{"compound": "Ta self-diffusion in bulk bcc Ta", "method": "RPBE", "remark": "the same calculation in r2SCAN missed its lab check", "migration barrier of the Ta vacancy [eV]": 0.73, "migration barrier of the Ta self-interstitial [eV]": 0.00}